Calculations on Na2GeBr2Cl2 (Cmmm) with r²SCAN yield an a-axis length of 7.914 Å, a b-axis lattice constant of 11.89 Å, a unit cell dimension c of 3.983 Å, a mass density of 3.095 g/cm^3, a mean nearest-neighbor separation of 2.766 Å and a shortest Br–neighbor distance in the first coordination shell of 2.817 Å.
Calculations on the Ca-Ag-Ga compound CaAg₃Ga₂ (Cmmm) ((001) in-plane biaxial strain of +1%) with rev-vdW-DF2 yield an electronic density of states near the Fermi level (within about 0.2 eV) of 0.359 states/eV per atom, an E_strain of 1.595 meV atom⁻¹ and an average in-plane normal stress (+ tensile, − compressive) of 1.176 GPa.
With PET-OMAD-S+D3(BJ) (machine-learned potential), we obtain for LaOSe (I4/mmm) an elastic constant C44 of 8.69 GPa and an isotropic Poisson ratio (VRH) of 0.312.
With r²SCAN, we obtain for the Mg-Zr-Ir-In compound MgZrIrIn (F4̄3m) (-3% [110] uniaxial strain) (remark: without LO-TO splitting) a highest-frequency Γ mode without LO–TO splitting of 302 cm-1.
With PET-MAD-S 1.6 (machine-learned potential), we obtain for BGa₃In₂P₆ (Pmm2) (using the In₂Ga₃BAs₆ cell parameters) a minimum optical phonon frequency ω_min at the Γ point (imaginary modes negative) of 52.65 cm-1.
Calculations on Al₂GeSSe₃Sn (Cm) with GGA-PBEsol yield a volume of 23.2 Å³ per atom.
With r²SCAN, we obtain for SSeZn₂ (P4̄m2) (at 1.5 GPa) a minimum optical phonon frequency ω_min at the Γ point (imaginary modes negative) of 62.97 cm-1.
With MACE-MPA-0 (machine-learned potential), we obtain for yttrium palladium silver germanide (YPdAgGe₂) (I4̄m2) a Hill shear modulus of 31.81 GPa, a VRH-averaged elastic modulus E of 85.71 GPa, an elastic constant C11 of 126.2 GPa, an elastic constant C12 of 66.36 GPa, an elastic constant C13 of 78.61 GPa and an elastic constant C33 of 148.2 GPa.
Calculations on CNTa₂V₂ (P3m1) with r²SCAN yield a ΔH_f of -0.78 eV/atom.
Calculations on BaCa₂O₂S₂Sr (P3m1) with MACE-MPA-0 (machine-learned potential) yield a volume of 25.2 Å³ per atom.
With HISS, we obtain for In₂O₂Sr₂Te₃ (C2/m) a volume of 25.9 Å³ per atom.
With PET-MAD-S 1.6 (machine-learned potential), we obtain for the Ca-Cu-Al compound CaCuAl (P6̄2m) a Hill shear modulus of 36.41 GPa, a VRH-averaged elastic modulus E of 90.53 GPa, an elastic constant C11 of 95.06 GPa, an elastic constant C12 of 32.37 GPa, an elastic constant C13 of 42.55 GPa and an elastic constant C33 of 106.2 GPa.
Calculations on Hf2IrPd (I4/mmm) with vdW-DF-cx yield an electronic density of states near the Fermi level (within about 0.2 eV) of 0.785 states/eV per atom and an average band velocity magnitude at E_F of 4.905 10⁵ m/s.
With vdW-DF-cx, we obtain for the Nb-Cu compound Nb₅Cu (Cmmm) a computed energy gap of 0.00 eV.
With rVV10, we obtain for Hf₂S₂Se₄Ta (P3m1) a computed energy gap of 0.00 eV.
With GGA-PBEsol, we obtain for the Sc-Au-In compound Sc₄Au₃In (R3̄m) (at 3 GPa) an electronic density of states near the Fermi level (within about 0.2 eV) of 0.802 states/eV per atom.
With HSE, we obtain for AsBa₂F₂SbZn₂ (P4mm) a computed E_g^dir of 0.558 eV and a hole effective mass m_h* harmonically averaged over directions of 0.342 m0.
With GGA-PBEsol, we obtain for ZrRu3O8 (Immm) a volume of 10.9 Å³ per atom.
Calculations on barium iron indium oxide (Ba₂FeInO₆) (Fm3̄m) with HSE (remark: not the ground state; without LO-TO splitting) yield a highest-frequency Γ mode without LO–TO splitting of 682 cm-1.
With DFT-LDA, we obtain for ruthenium aluminum germanide (Ru₂Al₂Ge) (P3̄m1) an electronic density of states near the Fermi level (within about 0.2 eV) of 0.503 states/eV per atom.
With GGA-PBEsol, we obtain for the Ir-Pt-Al compound IrPt₂Al₂ (P3̄m1) (at 5 GPa) an electronic density of states near the Fermi level (within about 0.2 eV) of 0.233 states/eV per atom.
With PBEsol+SOC, we obtain for cadmium manganese sulfide (Cd₂MnS₃) (P6₃mc) (remark: not the ground state) a maximum local spin moment of 4.320 μ_B and a maximum on-site orbital magnetic moment (absolute value) of 0.002 μ_B.
Calculations on 1T-vanadium(IV) selenide (P3̄m1) (+1% [0001] uniaxial strain) with r2SCAN+D3(BJ) yield an electronic density of states near the Fermi level (within about 0.2 eV) of 0.515 states/eV per atom, an average band velocity magnitude at E_F of 1.774 10⁵ m/s, a degree of spin polarisation around E_F of 83.99 %, a maximum local spin moment of 1.302 μ_B, an E_strain of 0.228 meV atom⁻¹ and a uniaxial stress σ (positive in tension) of 0.347 GPa.
With SevenNet-l3i5 (machine-learned potential), we obtain for ilmenite-type NaNbO3 (R-3) (+1% biaxial strain in the (0001) plane) an E_strain of 2.122 meV atom⁻¹ and an average in-plane normal stress (+ tensile, − compressive) of 2.504 GPa.